Ga2Se2Te [I41md], -1% uniaxial deformation along [001] / LDA (remark: doubtful: the result may owe much to the strain of another method's geometry) / calculated lowest direct bandgap 1.590 eV
CsH2NaPd [I4mm], under biaxial strain of +0.75% in the (001) plane / r2SCAN / strain-induced change in total energy 0.296 meV/atom / mean in-plane stress σ_∥ (positive = tensile) 0.279 GPa
Cu2Ga2S3Se [C2] / PBEsol / longitudinal sound speed in the polycrystalline material 5.204 km/s / polycrystalline shear wave velocity 2.726 km/s / Debye temperature from elastic constants 339.9 K
SSe2Sn4Te [Pmm2] / r2SCAN / mass density 5.780 g/cm^3 / mean NN distance 2.869 Å / a-axis length 4.237 Å / lattice constant b 6.104 Å / c lattice constant 8.803 Å / average distance from Sn to its 6 nearest neighbors 3.064 Å
Y3RuAu2 [P4/mmm] / PBEsol / bulk modulus B 105 GPa
Ge3Si2 [R-3m] / GFN1-xTB (tight binding) / wavenumber of the lowest-lying optical phonon at the Brillouin zone centre (negative if imaginary) 44.46 cm⁻¹
Al3In5P8 [Cm] / r2SCAN / formation energy from the elements -0.50 eV per atom
Be2Mg2SeTe3 [R3m] / optB86b-vdW / atomic volume 26.2 Å^3/atom